Calculated properties

KH3TeO4 (Pna21) by r2SCAN+rVV10 => magnetic moment per atom 0.00 μB/atom
RbTa(PO4)2 (C2/c, monoclinic) by r²SCAN => formation enthalpy -2.68 eV per atom
barium chloride iodide (Pnma, orthorhombic) by r2SCAN+D3 => ρ_calc 4.81 g/cm^3, formation energy with respect to competing phases -44 meV atom⁻¹; vs experiment: BaICl (Pnma): density = 4.6 g/cm³ (Eu-doped)
Pd2AgH2 (P-3m1, trigonal) by r²SCAN => ρ_calc 9.79 g/cm^3, formation energy with respect to competing phases 15 meV atom⁻¹, E_coh per atom 3.23 eV per atom, D(E_F) 0.24 per eV per atom
Cs4BaI6 (P4/mmm, tetragonal) by r2SCAN+rVV10 => wavenumber of the softest optical phonon 27 1/cm, maximum phonon frequency ω_max 103 1/cm
ZnBe2I4Br2 (Ibam, orthorhombic) by r²SCAN => m*_e along the lightest axis 1.36 m₀, maximum directional electron effective mass 1.76 m₀, DOS effective mass of electrons m_de 1.42 m₀, splitting between the lowest and next conduction bands at the conduction band minimum 0.55 eV, smallest vertical gap to the next band up among states near the conduction band edge 0.35 eV, magnitude of the exchange splitting of the conduction band edge 0.00 eV
La2O(CN2)2 (C2/c), temperature: 300 by Boltzmann equation in r2SCAN => r2SCAN direction-averaged lattice thermal conductivity κ_L at room temperature 3.33 W/mK, minimum over directions of the lattice thermal conductivity κ_l at room temperature from r2SCAN Boltzmann transport 3.07 W/mK, ratio of largest to smallest principal lattice thermal conductivity at room temperature from the phonon Boltzmann equation at the r²SCAN level 1.18, mean relative phonon linewidth at room temperature (BTE, r2SCAN) 2.6 %, wave-like tunneling fraction of the lattice thermal conductivity at room temperature from the Boltzmann transport equation with r2SCAN 9 %
Lu4PbC2Sb (P63/mmc, hexagonal) by r2SCAN+rVV10 => formation enthalpy -0.78 eV per atom
SiAsH (P3m1) by PBEsol => calculated band gap 1.81 eV
Hg2Nb2O6Se (Fd-3m, cubic) by HSE06, on the structure from r2SCAN => ε_∞ (HSE06) 6.32
SrCa2Mg6N6 (P-3m1, trigonal) by r2SCAN with independent particles and HSE06's gap, at 589 nm => Δn at 589 nm (for hν < direct E_g) 0.098, index of refraction at λ = 589 nm (if hν is below the direct bandgap) 2.33
NaLiPdTe2 (Cmc21) by r²SCAN => magnetic moment per atom 0.00 μB/atom
NbTe4 (P4/mcc) by optB86b-vdW => magnetic moment per atom 0.00 μB/atom
Hf2ZrN (P63/mmc, hexagonal) by r²SCAN => formation enthalpy -0.96 eV per atom
VPt3 (Pm-3m) by r2SCAN, from the Fermi surface => average plasma frequency 4.63 eV
CsLi2BaCl5 (P4/mmm, tetragonal) by r2SCAN, of the electrons alone, at long wavelengths => linear birefringence 0.014, RI 1.657